First-principles data

compound, space group, case, theory, remark, result
Al2 As4 Ga3 In1 P2, #1, -, optB88-vdW, doubtful: it includes the strain energy of another functional's geometry, energy of mixing from Ga2AlPAs2 and In2AlPAs2 in the Cm structure 8.644 meV/atom
Be4 S5 Se3 Zn4, #156, -, r2SCAN, -, formation energy -0.98 eV per atom
Mg1 S2 Zn1, #115, +2% isotropic strain within the (001) plane, r2SCAN, -, "energy relative to the unstrained cell 3.452 meV/atom; mean in-plane stress, positive in tension 1.326 GPa"
In2AlGaN3Sb, Cm, -, PBEsol, doubtful, density of states within about 0.2 eV of the Fermi level 0.244 states/eV per atom